First-principles data

a free-standing (100) film of 8 cation layers cut from tetragonal (P42/nmc) ZrO2, indexed on a 3.6 × 3.6 × 5.2 Å cell, with 1 HCl taken up on each face per 37 Å² cell by PBEsol on r2SCAN+rVV10 geometries (remark: not checked against measurements) -> E_surf (mean of both faces, relative to the crystal and free HCl at 0 K) 0.50 J m⁻², ΔE vs. bulk m-phase (P21/c) and free HCl at 0 K 223.7 meV per cation, energy of the parent bulk crystal relative to the bulk monoclinic (P21/c) phase 78.7 meV per cation
free-standing (010) slab of polar orthorhombic (Pca21) HfO₂ with 6 cation layers, polar axis c, with 2 HCl taken up on each face per 26 Å² cell by one-shot HSE06 on r2SCAN+rVV10 orbitals and geometries (remark: not checked against measurements) -> E_surf (mean of both faces, relative to the crystal and free HCl at 0 K) -0.13 J m⁻², ΔE vs. bulk m-phase (P21/c) and free HCl at 0 K 35.1 meV per cation, energy of the parent bulk crystal relative to the bulk monoclinic (P21/c) phase 71.9 meV per cation, ΔE_ads per HCl vs. the bare slab (exothermic if negative) -1.699 eV
vacuum-separated Hf₀.₅Zr₀.₅O₂ (001) slab containing 6 cation layers and constructed from the monoclinic structure (space group P21/c), Hf and Zr in alternate planes, with 2 H2O taken up on each face per 27 Å² cell by HSE06 on r2SCAN+rVV10 geometries (remark: the same calculation in r2SCAN+rVV10 missed its lab check) -> E_surf (mean of both faces, relative to the crystal and free H2O at 0 K) 0.02 J m⁻², ΔE_ads per H₂O vs. the bare slab (exothermic if negative) -1.259 eV
substrate-free brookite-type TiO₂ film ((001) orientation, 6 cation layers), indexed on a 9.2 × 5.4 × 5.1 Å cell, with 1 × (O replaced by 2 F) on each face per 50 Å² cell by PBEsol on r2SCAN+rVV10 geometries (remark: not checked against measurements) -> E_surf (mean of both faces, relative to the crystal and free HF and H2O at 0 K) 0.47 J m⁻², E(products) − E(reactants) per O replaced by 2 F when the clean slab reacts with HF and liberates H₂O -1.762 eV, magnitude of the vacuum-level step across the film 0.00 eV